First-principles data

SiH2Cl adsorbate on the silicon-terminated (10-12) face of TaSi2 already covered by 11.8 additional silicon atoms per square nanometer, supercell area of 1.53 nm² by rev-vdW-DF2 (remark: this method missed its lab check on clean surfaces) => formation energy (gas-phase references: SiH4, HCl, H2) -1.66 eV, coverage-induced change in adsorption energy from the clean surface (positive if weaker) 0.10 eV
interstitial O near the interface of amorphous HfO2 on amorphous InGaZnO4, 5.5 Å into the amorphous HfO2 from interface 2, bonded to 2 Hf + 1 O at charge +2, bonded to 3 Hf at charge -2, Fermi level at the VBM of amorphous InGaZnO4, against O2 molecules by HSE (remark: one site in one model; not converged with the cell's size; not checked against measurements) => formation energy, charge state -2 4.99 eV
interstitial H near the interface of amorphous SiO2 on monolayer MoS2, 0.4 Å into the monolayer MoS2 from interface 2, bonded to 1 O at charge +1, bonded to 1 S at charge -1, Fermi level at the VBM of monolayer MoS2, against H2 molecules by r2SCAN+rVV10 (remark: one site in one model; includes a wider rearrangement of the stack; not checked against measurements) => formation energy, charge state +1 -0.17 eV
Zr(C2H4)Cp2Cl adsorbed on Al-terminated D023-ZrAl3(110) by RPBE//rev-vdW-DF2 (remark: the same calculation in rev-vdW-DF2 missed its lab check) => reaction energy to form it from solid zirconium and gaseous CH4, HCl and H2 11.82 eV